formula; space group; functional; remark; energy of mixing ΔE_mix (reference states: MgZn₂Al₃ and AgZn₂Al₃, both in space group Cmmm) [meV/atom]
MgAgZn₄Al₆; C2/m; PET-OMAD-S (machine-learned potential); doubtful; 7.132